DFT results

Sn3GeSe4 (space group Cm), sheet, 1 layer by r2SCAN+rVV10 (remark: doubtful) => ionization energy 4.28 eV
cadmium metasilicate(100) slab (space group C2/m), slab thickness = 6.7 Å by LDA => ionization energy 7.41 eV
ZnAlGaP2I2, sheet by optB88-vdW (remark: doubtful) => ionization energy 5.44 eV
NaAuSe (space group P63/mmc), (11-20) surface, 8.8 Å film by PBEsol => ionization energy 5.19 eV
alpha-Ga2O3 (space group R-3c), (0001) surface, 9.0 Å film by r²SCAN => ionization energy 7.04 eV
ZrO2 (space group P42/nmc), (100) surface, 7.2 Å film by PBE => ionization energy 6.01 eV
BiSb3Te6 (space group Pm), sheet, 1 layer by PBE+D3(BJ) => ionization energy 5.01 eV
BaAgBi (space group P63/mmc), (11-20) surface, 7.4 Å film by r²SCAN => ionization energy 3.66 eV
ordered ZnSe0.5Te0.5(11-20) slab (space group P3m1), slab thickness = 4.2 Å by PBEsol+D3(BJ) => ionization energy 5.83 eV
NaLiAl2O4(010) slab (space group C2/m), slab thickness = 4.3 Å by PBE => ionization energy 5.00 eV
boron nitride (space group P-6m2), atomically thin sheet, 3-layer slab by HSE06@PBE => ionization energy 6.59 eV
matlockite-type barium hydride chloride(100) slab, slab thickness = 8.8 Å by PBE => ionization energy 4.97 eV
Ge3SSeTe(010) slab (space group Cm), slab thickness = 4.0 Å by r²SCAN => ionization energy 5.24 eV
aluminum arsenide(110) slab, slab thickness = 8.1 Å by PBE+D4 => ionization energy 5.36 eV [measured: AlAs (F-43m): ionisation energy = 6 eV]
InAl2P2As(11-20) slab (space group P3m1), slab thickness = 6.0 Å by PBEsol => ionization energy 5.46 eV
lithium iodide(110) slab (space group Fm-3m), slab thickness = 4.3 Å by PBEsol => ionization energy 5.96 eV [measured: LiI (Fm-3m): ionisation energy = 7.3 eV (photoemission threshold)]